Calculated properties

Within r²SCAN+rVV10, titanium disilicide (001) [Cmcm] on top of SrTa4O11(11-22) [P6_322] is found to have a minimum distance across the interface d_min of 1.68 angstrom and a potential step due to the interface dipole of 0.70 eV. Fm-3m HfO2(111) on R-3m KLaO2(0001) was studied in r²SCAN+rVV10, where its ideal work of separation (W_sep) equals 0.32 J m-2, its minimum distance across the interface d_min equals 2.89 angstrom and its potential step due to the interface dipole equals 0.78 eV. La3TaO7(110) [Cmcm] on top of yttrium fluorosulfide (0001) [P6_3/mmc] was studied in r²SCAN+rVV10, where its ideal work of separation (W_sep) equals 2.28 J m-2, its minimum distance across the interface d_min equals 2.10 angstrom and its potential step due to the interface dipole equals -2.99 eV. the gallium arsenide (001)–lanthanum monosilicide interface was studied in r²SCAN with HSE06 band edges (remark: this method failed a lab check: a barrier's change between two contacts on one III–V crystal; this method failed a lab check: a barrier's change between two nitrides or other such compounds on Si or Ge), where its electron Schottky barrier equals 0.38 eV and its hole Schottky barrier equals 0.85 eV. Within r²SCAN, a film of crystalline zirconium nitride on a-Al2O3, with 7 interfacial O atoms per nm² (remark: a learned potential made the glass; this method failed its lab check) is found to have an effective gate work function φm,eff of 4.853 eV. Within r²SCAN+rVV10, gallium(010) in contact with indium oxide (110) (bixbyite type) is found to have a separation between the metal and substrate slabs of 1.70 angstrom. the c-BN(001)–tetraberyllium boride interface was studied in r²SCAN, where its areal energy density of the interface equals 3.42 J m-2. P4/mmm MnIr(101) on P42/mnm FeF2(101) was studied in r²SCAN+rVV10 (remark: this method failed a lab check: work of separation), where its ideal work of separation (W_sep) equals 1.84 J m-2.